Simulation summary

1. gas-phase reaction SeH(OiPr) → SeH(OH) + propene: CCSD(T)//PBE0-D3(BJ) (remark: not checked against measurements) ΔH(298 K) of reaction 70.9 kJ mol⁻¹